* bare CoSi$_2$(111) with the surface stacking sequence Si/Co/Si, RuO4 adsorbed, 1.10 nm² supercell, gas pressure 10 Pa: transition-state theory on optB88-vdW//r2SCAN+rVV10 (remark: not checked against measurements) log10 of the equilibrium fractional coverage by the intact molecule at 250 °C, ignoring reactions 0.0
* bare Mo(110) slab, MoO2Cl2 adsorbed on a full inhibitor layer of pyridine (bound by pyridine → C5H4N* + ½ H2; 4.6 per nm²), 1.54 nm² supercell, gas pressure 10 Pa: transition-state theory on rev-vdW-DF2//r2SCAN+rVV10 (remark: not checked against measurements; it binds more strongly between the inhibitors; the adsorbed precursor is ionized, so this holds only at about one per cell; with estimated vibrations) log10 of the equilibrium fractional coverage by the intact molecule at 400 °C, ignoring reactions -5.6
* bare Cu(111) slab, tris(dimethylamino)silane adsorbed on a full inhibitor layer of butanethiol (bound by BuSH → C4H9S* + ½ H2; 6.1 per nm²), 1.48 nm² supercell, gas pressure 10 Pa: transition-state theory on optB88-vdW//r2SCAN+rVV10 (remark: not checked against measurements; with estimated vibrations) log10 of the equilibrium fractional coverage by the intact molecule at 250 °C, ignoring reactions -9.0
* bare TiN(100), Mo(CO)6 adsorbed on a full inhibitor layer of 1-hexyne (bound by BuCCH → C6H9* + ½ H2; 5.6 per nm²), 1.78 nm² cell, gas at 10 Pa: transition-state theory on rev-vdW-DF2//r2SCAN+rVV10 (remark: not checked against measurements; its electronic state is in doubt; with estimated vibrations) log10 of the equilibrium fractional coverage by the intact molecule at 250 °C, ignoring reactions -10.7